orthorhombic TiTaCo5Pt (No. 25) by HSE06 hybrid DFT -> theoretical energy band gap 0.00 eV
orthorhombic Nb2Ni (No. 69), ordered Fmmm structure by DFT (PBEsol) -> density of states N(E) averaged over approximately E_F ± 0.4 eV 0.852 states/eV per atom
tetragonal MgTiN2 (No. 122) by r2SCAN meta-GGA -> conduction-band effective mass 0.84 m0
CrFe3 (Pmmn) by MS-B86bl -> density of states N(E) averaged over approximately E_F ± 0.2 eV 1.299 states/eV per atom
monoclinic InGeS3 (No. 12) by GW (G0W0 from HSE06) -> theoretical lowest direct bandgap 2.421 eV
monoclinic Ba2Mo3O8 (No. 12) by HSE06 hybrid DFT -> magnetic moment 0.46 Bohr magnetons per atom
cubic TiMn4Mo (No. 216) by DFT (PBEsol) -> volume per atom 12.1 Å^3/atom
monoclinic Cu3Sn4GeO8 (No. 6), pressure: 3 GPa by rev-vdW-DF2 (remark: doubtful: a label or description may not fit the structure that was computed) -> average first-shell bond length around the Cu site 2.135 Å
TaSn2S4Se2 (C2/m) by HSE06 hybrid DFT -> theoretical energy band gap 0.00 eV
orthorhombic Al8N7As (No. 42) by HSE06 hybrid DFT (remark: doubtful: it includes the strain energy of another functional's geometry) -> formation energy from the elements -1.24 eV per atom
orthorhombic YAu (No. 63) by SCAN+rVV10 -> density of states N(E) averaged over approximately E_F ± 0.2 eV 0.680 states/eV per atom, mean Fermi speed 4.014 10⁵ m/s
orthorhombic Mg2CuScS4 (No. 25) by optB88-vdW (remark: doubtful: it includes the strain energy of another functional's geometry) -> total energy with respect to the I-42m-ordered phase 48.47 meV/atom
Ga3Al2N4P (R3m), at 3 GPa by r2SCAN meta-GGA -> volumetric strain -1.792 %
orthorhombic MgSnPAs (No. 24) by PET-OMat-S (machine-learned potential) (remark: without LO-TO splitting) -> maximum zone-center phonon frequency (no LO-TO splitting) 322 cm⁻¹
rhombohedral ordered Hg0.6Zn0.4S (No. 160) by HSE06 hybrid DFT -> theoretical energy band gap 1.01 eV
monoclinic arsenic pentachloride (No. 12), pressure: 1 GPa by r2SCAN+D3(BJ) (remark: doubtful) -> orientationally averaged effective hole mass (harmonic average) 1.420 m0